First-principles data

When CCrN$_{4}$V$_{4}$ (I4mm) (keeping the Ti$_{4}$CrCN$_{4}$ lattice) is calculated with GGA-PBEsol (remark: doubtful), the N(E) within ~0.2 eV of E$_{F}$ is 0.683 states/eV per atom, the spin polarization P close to the Fermi level is -13.32 % and the largest atomic spin magnetic moment is 2.264 μ_B.
We ran r²SCAN on CdPb$_{3}$S$_{4}$ (P4/mmm) (P4/mmm ordered phase) and found that its unit-cell edge length a is 4.168 Å, its c-axis lattice parameter is 11.63 Å, its density ρ is 7.088 g/cm^3 and its mean NN distance is 2.792 Å.
We ran WC on LaO$_{4}$Ta (Pbca) and found that its calculated VBM–CBM gap is 2.55 eV.
When Ta6Mo (I4/mmm) is calculated with PET-OMAD-S (machine-learned potential), the mean atomic volume is 17.3 Å³/atom.